Simulation summary

LAK ΔSCF on r2SCAN geometries gives the metal atom (of those within 4 Å) whose 1s level changes most at an O vacancy (charge +2) in amorphous InGaZnO4 cooled from the melt at 270 K/ps (remark: not checked against measurements; a learned potential made the glass; some sites include a lasting rearrangement of the glass) a scatter (1σ) of the core-level Zn 2p binding-energy shift (over 12 sites where that is Zn) of 0.38 eV.
r2SCAN ΔSCF gives the metal atom (of those within 4 Å) whose 1s level changes most at an O vacancy (charge +2) in amorphous Ga-Zn-O with Ga:Zn = 1:1 (remark: not checked against measurements; a learned potential made the glass; most sites include a lasting rearrangement of the glass) a scatter (1σ) of the core-level Zn 2p binding-energy shift (over 27 sites where that is Zn) of 0.45 eV.
HSE06 ΔSCF on r2SCAN geometries gives the nearest metal to an H on metal at an O vacancy holding one H (charge +1) in amorphous In-Zn-O with In:Zn = 1:1 (remark: not checked against measurements; a learned potential made the glass; some sites aren't minima in HSE06; some sites include a lasting rearrangement of the glass) a scatter (1σ) of the core-level Zn 2p binding-energy shift (over 14 sites where that is Zn) of 0.23 eV.